Calculated properties

MgY3Zn4 [R-3m], In substituting for Mg, 1 in 4 by vdW-DF3-opt2 → density of states within about 0.4 eV of the Fermi level 0.624 states/eV per atom
monoclinic Co6IrNb4Ru [P2/m] by EV93 → density of states within about 0.4 eV of the Fermi level 1.498 states/eV per atom
tetragonal AlGa6La [P4/mmm], neutral interstitial hydrogen, 32-site supercell by HISS → density of states within about 0.4 eV of the Fermi level 0.271 states/eV per atom
cubic AuMn2S4 [Fd-3m], copper on the gold site, 1/4 substitution by r2SCAN → density of states within about 0.4 eV of the Fermi level 0.516 states/eV per atom, spin polarisation near the Fermi level 19.86 %, net spin moment of the cell 25.99 μB, largest spin moment on one atom 3.290 μB
Mg3TaIr4 [P4/mmm], Fe substituting for Ir, 1 in 16 by PBEsol → density of states within about 0.4 eV of the Fermi level 0.348 states/eV per atom, spin polarisation near the Fermi level -23.70 %, net spin moment of the cell 1.311 μB, largest spin moment on one atom 1.507 μB
monoclinic Al4Co6Ga2InZn [C2/m] by r2SCAN → density of states within about 0.4 eV of the Fermi level 0.433 states/eV per atom, spin polarisation near the Fermi level 16.36 %, largest spin moment on one atom 0.489 μB, energy of mixing from Co3GaAl2In and Co3GaAl2Zn in the C2/m structure 6.671 meV/atom
Nb4W2Si3Ge [Amm2] by PBEsol → density of states within about 0.4 eV of the Fermi level 0.592 states/eV per atom, shear modulus (Hill average) 124.7 GPa, Young's modulus (Hill average) 315.2 GPa, highest zone-centre vibration of the computed cell 462.7 cm⁻¹, energy of mixing from Nb2WSi2 and Nb2WGe2 in the P4/mbm structure 0.156 meV/atom, Poisson's ratio (Hill average) 0.264
orthorhombic Ge4La2Ni3Rh [C222], bismuth on the germanium site (site 1 of 3), 1/12 substitution by HSE06 → density of states within about 0.4 eV of the Fermi level 0.493 states/eV per atom
tetragonal Pt9Sc2Zn [P4/mmm] by MVS → density of states within about 0.4 eV of the Fermi level 0.633 states/eV per atom
tetragonal AlMg4Sn [P4/mmm] by r2SCAN → density of states within about 0.4 eV of the Fermi level 0.330 states/eV per atom
tetragonal PtSi2Zr2 [P4/mbm], copper on the platinum site, 1/6 substitution by r2SCAN → density of states within about 0.4 eV of the Fermi level 0.400 states/eV per atom
cubic AgBiIn [F-43m], neutral bismuth vacancy defect, 24-site supercell by HSE06 → density of states within about 0.4 eV of the Fermi level 0.415 states/eV per atom